Rh₅Co (space group P3̄m1, #164), biaxially strained by -0.5% in the (0001) plane by HSE06 hybrid DFT -> computed bandgap energy 0.00 eV